Computed values

When orthorhombic ScIrGe [Pnma] (r2SCAN-optimized geometry with lattice parameters b < a < c) is calculated with PBEsol, the v_F (Fermi-surface average) is 3.06 ×10⁵ m/s.

When HfN in the amorphous state (quenched from the melt, no thermal motion) is calculated with r2SCAN + Kubo-Greenwood on PBEsol geometries (remark: this method missed its lab check on glasses; the true value may be far higher, owing to localization; a learned potential made the glass), the residual electrical resistivity is 452 uOhm cm.

When O_i in amorphous InGaZnO₄ generated with a cooling rate of 270 K/ps (at a site where it rests at charge 0 as a peroxide ion, with O bonded to Zn at 2.02 Å, Ga at 2.06 Å, and O bonded to Ga at 1.98 Å, Zn at 2.03 Å, Fermi level at the conduction band minimum, against ½O2) is calculated with r2SCAN (remark: a learned potential made the glass; not checked against measurements, and a related check on crystals missed; one site in one model; includes a lasting rearrangement of the glass), the formation energy of the defect in the 0 charge state is 0.26 eV and the formation energy of the defect in the -2 charge state is -1.75 eV.

We ran ωB97X-D3(BJ) on gaseous SiCl (name: chlorosilylidyne radical) and found that its silicon–chlorine distance is 2.063 angstrom.

When the gas-phase reaction SiF3(OPh) → SiF3 + OPh is calculated with ωB97M(2)//PBE0-D3(BJ) (remark: not checked against measurements), the enthalpy of bond dissociation at 298 K is 445.8 kJ/mol.

When interstitial nitrogen in the asymmetric Σ75 52.2° grain boundary (3 -4 0)/(2 -11 10) of body-centred cubic molybdenum (147 sites prescreened with a machine-learned potential, this one at rank 18 from the most stable, 0.67 solute atoms per square nanometre) is calculated with r2SCAN + Landauer transport (remark: this method missed its lab check on pure metals' clean boundaries), the solute-induced increase in specific grain boundary resistance is 0.035 fΩ m², the area-specific resistance is 0.980 fΩ m², the mean electron reflectance with the (3 -4 0) grain as the incident side is 53.9 %, the mean electron reflectance with the (2 -11 10) grain as the incident side is 53.2 % and the G/A (Landauer) is 0.5467 ×10¹⁵ S/m².

When a 3-layer stack of BN in Ab Bc Ab stacking (bottom-up stacking notation, uppercase anions) is calculated with HSE06 on r2SCAN+rVV10 geometries (remark: not checked against measurements), the valence band edge E_v(K) relative to the vacuum above the top surface is -6.616 eV, the proportion of the valence-band-edge state localised in layer 1 from the bottom is 50 %, the proportion of the valence-band-edge state localised in layer 2 from the bottom is 0.00 %, the proportion of the valence-band-edge state localised in layer 3 from the bottom is 50 %, the conduction band minimum at M relative to the top vacuum level is -0.904 eV and the proportion of the conduction-band-edge state localised in layer 1 from the bottom is 18 %.

When Ce-substituted Pca2₁ HfO₂, 12.5% of cation sites (no applied stress, random alloy modelled by one Hf₂₈Ce₄O₆₄ SQS, single-domain, axis convention: 1 the longest axis, 3 parallel to P on the fluorite-referenced branch) is calculated with PBEsol (remark: not checked against measurements), the stress-form piezoelectric constant (e33) is -1.47 C/m2, the stress-form piezoelectric constant (e31) is -1.39 C/m2, the stress-form piezoelectric constant (e32) is -1.30 C/m2, the stress-form piezoelectric constant (e15) is -0.16 C/m2 and the stress-form piezoelectric constant (e24) is 0.68 C/m2.